{"compound": "monoclinic (P21/c) ZrO2 with Al on 12.5% of the cation sites, Si on 6.25% of the cation sites and compensating vacancies on 3.12% of the O sites", "system": "stress-free, one quasi-random Zr26Al4Si2O62 cell", "method": "r2SCAN", "remark": "the monoclinic phase is strongly distorted; linear only in small fields", "mean static permittivity (at fixed strain)": 19.1, "lowest principal static permittivity (at fixed strain)": 16.5, "middle principal static permittivity (at fixed strain)": 19.5, "highest principal static permittivity (at fixed strain)": 21.3}
{"compound": "Pca2₁ HfO2", "system": "(011) layer biaxially strained by 0%", "method": "LDA", "remark": "not checked against measurements", "mean static permittivity (at fixed strain)": 21.1, "static permittivity normal to the film (at fixed strain)": 22.1, "mean optical permittivity": 5.16, "static permittivity along the long axis a (at fixed strain)": 19.0, "static permittivity along b (at fixed strain)": 23.5, "static permittivity along the polar axis c (at fixed strain)": 20.8}